## *CCH2CH2CHCCH2CHC + *O → *CCH2CH2CCCH2CHC + *OH on Ir(211)
RPBE//rev-vdW-DF2 results
remark: not checked against measurements
energy of reaction with all species adsorbed separately: -0.52 eV

## bond scission of adsorbed CH2C(N)CH2O that gives CH2C(CH2)N* and O* on copper (111)
RPBE//rev-vdW-DF2 results
remark: not checked against measurements
energy of reaction with all species adsorbed separately: 0.56 eV

## AlI2* + CuCl* -> AlClI2* + Cu* on Al-terminated θ-CuAl2 (001)
optB88-vdW//rev-vdW-DF2 results
remark: this method puts whole depositions too far uphill; the surface itself rearranges
energy of reaction with all species adsorbed separately: 0.00 eV

## amorphous SiO2 with 4.1 OH per nm², reaction O-SiH2(NEt2)* → O-SiH2(NHEt)* + CH2=CH2 (alkene elimination; following O-H* + SiH2(NEt2)2 → O-SiH2(NEt2)* + HNEt2; the grafted Si is bonded to one O of the surface), 1.45 nm² cell
ωB97M-V//r2SCAN+rVV10 results
remark: not checked against measurements; one patch of a glass that a learned potential made
overall reaction energy, products separated: 1.01 eV
energy of reaction to the separated products, best of the sites examined: 0.91 eV
ΔE_r to the adsorbed product state, prior to desorption: 0.84 eV
E_des of the gaseous product: 0.17 eV

## the reaction CO* → C* + O* on Ru(0001) precovered with 9.8 CO per nm², 1.02 nm² cell
optB88-vdW//rev-vdW-DF2 results
remark: not checked against measurements
energy of reaction with all species adsorbed separately: 0.52 eV

## W(110) at a terrace loading of 0.9 I/nm², etch step *WI3 + *I → WI4(g) (the W is an adatom, and takes I from the terrace), simulation cell with a 1.13 nm² cross-section parallel to the surface
RPBE//r2SCAN+rVV10 results
remark: not checked against measurements; the initial surface has a lower form
reaction energy to the adsorbed product in its lowest form found: 0.60 eV

## a-HfO2 slab with 6.7 surface OH per nm², reaction [C4H9S]* + MoCl5 → Cl* + [C4H9S]MoCl4 at a full inhibitor layer of butanethiol (bound by BuSH + OH* → C4H9S* + H2O; 3.3 per nm²), cell footprint 1.19 nm²
r2SCAN+rVV10 results
remark: not checked against measurements; in the adsorbed product the ligand only bridges to the surface; one patch of a glass that a learned potential made
energy change of reaction from isolated reactants to adsorbed products: -1.74 eV

## CHNH2(ads) → CHNH(ads) + H(ads) on TiSi(210) (Si termination, b < c < a setting)
r2SCAN+rVV10//rev-vdW-DF2 results
remark: not checked against measurements
energy of reaction with all species adsorbed separately: 0.32 eV

## Cu2O(100) with 5.6 bridging OH per nm² (a model of copper's native oxide), reaction HfCl4 → HfCl3* + Cl* at a full inhibitor layer of ethanol (bound by EtOH + OH* → C2H5O* + H2O; 5.6 per nm²), less one molecule per cell,, 1.43 nm² cell
HSE06-D3(BJ)//r2SCAN+rVV10 results
remark: not checked against measurements; a product has no bond to the surface, and might desorb
energy change of reaction from isolated reactants to adsorbed products: -1.81 eV

## *Ti(NH)Cl → *TiNCl + *H on the N/Ti-terminated TiN(100) facet
r2SCAN+rVV10//rev-vdW-DF2 results
remark: this method puts whole depositions too far uphill
energy of reaction with all species adsorbed separately: 0.77 eV

## (2×1) Si0.5Ge0.5(100) with one hydrogen atom chemisorbed on each atom of the surface dimers, etch step (*Ge)SiH3 → *GeH + SiH2(g) (SiH2 leaving; once the site has reacted with 2 H2), 1.22 nm² cell, at the silicon atom that initially has bonds of 1.48, 1.48 and 1.49 Å to hydrogen and 2.39 Å to germanium and loses the 1.48 and 2.39 Å bonds
HSE06-D3(BJ)//r2SCAN+rVV10 with a CCSD(T) cluster correction results
remark: r2SCAN+rVV10 missed its lab check on desorption; may include the relief of strain in an etched pit; one random arrangement of the alloy
ΔE for the reaction giving separated products: 2.80 eV

## HBr* dissociation to Br* and H* on the Mo(321) surface
optB88-vdW//rev-vdW-DF2 results
remark: not checked against measurements
energy of reaction with all species adsorbed separately: -2.77 eV